Simulation summary

Zn2ZrTiO6 in R-3, R-3 order with 100% unlike pairs by rigid-ion Morse (force field) -> atomic volume 11.1 Å3/atom
elemental selenium in Pm-3m, no. 221 by vdW-DF-cx -> density of electronic states g(E) within roughly 0.2 eV on either side of the Fermi level 0.512 states/eV per atom, average v_F 15.64 10⁵ m/s
WMoSe₄, freestanding sheet by GFN1-xTB (tight binding) -> average in-plane Young's modulus Y_2D 90.13 N/m
Si₃As₄ in P31c, no. 159 by GGA-PBEsol -> atomic volume 22.7 Å3/atom